Within PBE, titanium aluminum nitride (TiAlN2) in Pmmn, no. 59 (remark: doubtful: it includes the strain energy of another functional's geometry) is found to have a heat of formation of -1.45 eV/atom. Within LDA, Ni2AgAl intermetallic in Fm-3m, no. 225 is found to have a heat of formation of -0.23 eV/atom. Within MACE-MPA-0 (machine-learned potential), Ru3Pt intermetallic in Pmm2, no. 25 is found to have a heat of formation of 0.04 eV/atom. Within r²SCAN, potassium silver indium chloride (K2AgInCl6) in Fm-3m, no. 225 is found to have a heat of formation of -1.60 eV/atom. Within PBEsol, Zn2Sn2C3 in R3m is found to have a heat of formation of 0.88 eV/atom. Within PBEsol, T-La2CuO4 in I4/mmm is found to have a heat of formation of -2.62 eV/atom. An ultrathin sheet of hafnium zirconium vanadium selenide (HfZrVSe6) was studied in LDA (remark: doubtful: it includes the strain energy of another functional's geometry), where its heat of formation equals -0.99 eV/atom. zinc zirconium titanium oxide (Zn2ZrTiO6) in R-3, no. 148 (ordered R-3 structure with 0% unlike-atom pairs) was studied in PBE, where its heat of formation equals -2.44 eV/atom. Within r²SCAN, ScBiO2Te in I4mm, no. 107 (remark: doubtful: it includes the strain energy of another functional's geometry) is found to have a heat of formation of -1.98 eV/atom. Hf3Zr3Ti2O16 in C2 was studied in PBE, where its heat of formation equals -3.32 eV/atom. gadolinium iron nickel boride (GdFeNi3B) in P6/mmm, no. 191 was studied in PBE+U, where its heat of formation equals -0.36 eV/atom. Within vdW-DF-C09, CdPbTeSe in P-6m2 is found to have a heat of formation of -0.20 eV/atom. Within PBE, PtAgCuAl intermetallic in Pmmm, no. 47 is found to have a heat of formation of -0.36 eV/atom. Within SevenNet-0 (machine-learned potential), MgZnPI in P3m1, no. 156 is found to have a heat of formation of -0.49 eV/atom. Ge5C in P-62m, no. 189 was studied in LDA, where its heat of formation equals 0.29 eV/atom. In2B3N3P2 in Cm, no. 8 was studied in r²SCAN, where its heat of formation equals -0.15 eV/atom.